Computed values

Ba2TiFeO6 (Fm-3m), Zr substituting for Ti, 1 in 4 | GAM | DOS within ~0.4 eV of E_F: 0.242 states/eV per atom | spin polarization near the Fermi level: 48.15 % | total magnetization of the cell: 16 μB | maximum site-projected spin moment: 3.683 μB